Calculated properties

Task: estimate the r2SCAN meta-GGA result for AlIn<sub>2</sub>SbAs<sub>2</sub> (Cm).
Answer: electron effective mass m* 0.05 m₀

Q: What does PBEsol0+SOC give for IrLiK<sub>2</sub>H<sub>6</sub> (P-3m1)?
A: The calculated band gap E<sub>g</sub> is 5.1 eV.

Task: estimate the DFT (PBEsol) result for Hf3TaP4 (P3m1).
Answer: calculated band gap E<sub>g</sub> 0.0 eV

Task: estimate the vdW-DF-cx result for PtZrHfS<sub>6</sub> (Cm) (remark: doubtful: it includes the strain energy of another functional's geometry).
Answer: formation energy per atom -1.2 eV/atom

Q: What does PET-OMat-S (machine-learned potential) give for SnMnIn (P4/nmm)?
A: The B<sub>0</sub> is 55 GPa.

Task: estimate the HSE06 hybrid DFT result for GeSi5 (Imm2) (-2.25% uniaxial strain along [010], other dimensions held).
Answer: calculated band gap E<sub>g</sub> 0.9 eV

Task: estimate the PET-OMAD-S (machine-learned potential) result for CuAgHgSiSeTe3 (P1) (on the lattice of NaAgHgSiSeTe3).
Answer: lowest zone-center optical phonon frequency (negative if imaginary) 25.76 cm⁻¹

Q: What does DFT (PBEsol) give for Al<sub>3</sub>P<sub>2</sub>As (I-4m2) (under 1 GPa)?
A: The lowest zone-center optical phonon frequency (negative if imaginary) is 99.37 cm⁻¹, the κ<sub>l</sub>,avg (300 K) is 42.33 W m⁻¹ K⁻¹, the in-plane (⊥ c) lattice thermal conductivity at 300 K is 47.59 W m⁻¹ K⁻¹ and the Tr(κ<sub>L</sub>)/3 at 300 K with zero isotopic mass variance is 42.33 W m⁻¹ K⁻¹.

Task: estimate the HSE06 hybrid DFT result for AlPtHfLi (F-43m).
Answer: calculated smallest direct gap 2.583 eV

Q: What does PET-OMAD-S (machine-learned potential) give for Mo2GeSi3 (P4/mmm)?
A: The formation energy per atom is -0.5 eV/atom.

Task: estimate the r²SCAN+SOC result for Pb<sub>3</sub>SnC<sub>2</sub>Ge<sub>2</sub> (Pmm2) (+1.6% (001) biaxial strain).
Answer: calculated band gap E<sub>g</sub> 0.0 eV

Q: What does SevenNet-0 (machine-learned potential) give for GaInCu<sub>2</sub>Se<sub>4</sub> (I-4) (uniaxial strain ε = +2% along [110]) (remark: without LO-TO splitting)?
A: The ω<sub>max</sub>(Γ) is 207 cm⁻¹.

Q: What does r²SCAN+D3(BJ) give for Ta2Mo2S7Se (P3m1)?
A: The formation energy per atom is -1.1 eV/atom.

Q: What does DFT (PBEsol) give for ZnSnS<sub>2</sub> (P-3m1) (remark: without LO-TO splitting)?
A: The ω<sub>max</sub>(Γ) is 248 cm⁻¹.

Task: estimate the HSE06+BSE result for cubic double perovskite strontium aluminum niobate (uniaxial strain ε = -0.8% along [110]).
Answer: binding energy E<sub>bind</sub> of the lowest momentum-direct exciton 0.699 eV and n<sub>BSE</sub>(589 nm) 2.196

Task: estimate the r2SCAN meta-GGA result for NbTiSiC (P-6m2) (fixed TiNbGaC cell).
Answer: phonon-limited basal-plane resistivity at 300 K 25.25 μΩ·cm, phonon-limited resistivity along the c axis at 300 K 58.86 μΩ·cm, total EPC strength λ 0.570 and electron mean free path (EMFP) at 300 K 4.559 nm